Simulation summary

r²SCAN run on orthorhombic Cu2TiO4 (space group Imma) finished: D_calc = 5.41 g cm⁻³, ΔE vs. competing phases = 117 meV per atom, cohesive energy (E_coh) = 5.15 eV per atom, N(EF) = 0.22 per eV per atom
r²SCAN run on triclinic Sr3Cu2Se4 (space group P-1), NM calculation finished: ΔEf = -1.54 eV per atom
r2SCAN+rVV10 run on orthorhombic LaGa2P3 (space group Amm2) finished: cell volume per atom = 22.4 Å^3/atom
r2SCAN+U run on Mg3Pd5Ti3O19 (space group P-1) finished: D_calc = 5.60 g cm⁻³, ΔE vs. competing phases = 102 meV per atom